Computed values

When tetragonal (P42/nmc) ZrO2 with La on 12.5% of the cation sites and compensating vacancies on 3.12% of the O sites (clamped to the polar phase's (001) plane at -2% biaxial strain, in its own lowest orientation, one quasi-random Zr28La4O62 cell) is calculated with r²SCAN+rVV10 (remark: the tetragonal cell is distorted, and is tetragonal only on average), the average Bader charge of La is 2.14 e, the average Bader charge of Zr is 2.69 e and the average Bader charge of O is -1.35 e.
When the bond scission of adsorbed SiHCl2 that gives SiHCl* and Cl* on tungsten (110) is calculated with rev-vdW-DF2 (remark: not checked against measurements), the reaction energy relative to isolated adsorbed species, without coadsorbate interactions is -0.98 eV.
When rock salt BiLa (structure optimized with r2SCAN) is calculated with HSE06 (remark: without dispersion, so weakly bound layers or chains may lie too far apart; its Fermi surface is small, so slight doping could change this greatly), the ballistic conductance per unit area across the (001) plane is 0.0439 ×10¹⁵ S/m², the ballistic conductance per unit area across the (110) plane is 0.0452 ×10¹⁵ S/m² and the ballistic conductance per unit area across the (111) plane is 0.0461 ×10¹⁵ S/m².
When the elementary step CHCHCH* + * → C2H2* + CH* on Mo(110) is calculated with optB88-vdW//rev-vdW-DF2 (remark: not checked against measurements), the reaction energy relative to isolated adsorbed species, without coadsorbate interactions is -1.18 eV.
We ran ωB97M-V/SMD//B3LYP-D4 on neutral Ge–Si bond hydrolysis in Ge(OH)2F–SiH3 (SiGe cluster model) in water (associative reaction in pure water with 3 more waters included explicitly) (remark: this method missed its lab check) and found that its electronic energy ΔE of the product complex referenced to the free reactants is -32.0 kJ mol⁻¹.
When the reaction Al(CH3)Br* → Al(CH3)* + Br* on Al/Sc-terminated Al3Sc(111) is calculated with r²SCAN+rVV10//rev-vdW-DF2 (remark: the same calculation in rev-vdW-DF2 missed its lab check), the E_TS − E_IS, with the adsorbed reactant as initial state is 0.18 eV.
We ran CCSD(T)//ωB97X-D3(BJ) on the gas-phase dissociation EtCOMe → CH3CH2CO + CH3 (parent molecule: 2-butanone) (remark: not checked against measurements) and found that its energy required to break the bond at T = 0 K is 3.56 eV.
We ran r²SCAN ΔSCF on r²SCAN+rVV10 geometries on a C atom (bonded to 2 H and 2 C; one of 2 alike) of intact adsorbed BuNH2 on (2×1)-reconstructed Si(100) surface with each dimer atom capped by one Cl (areal coverage of 0.85 per square nanometer) (remark: not checked against measurements) and found that its core-level C 1s binding-energy shift (relative to C bonded to 2 H and 2 C in gaseous BuNH2, 1.52 and 1.52 Å from its heavy neighbours) is 0.26 eV, its initial-state part of the C 1s shift (relative to C bonded to 2 H and 2 C in gaseous BuNH2, 1.52 and 1.52 Å from its heavy neighbours) is 1.30 eV and its final-state (screening) part of the C 1s shift (relative to C bonded to 2 H and 2 C in gaseous BuNH2, 1.52 and 1.52 Å from its heavy neighbours) is -1.04 eV.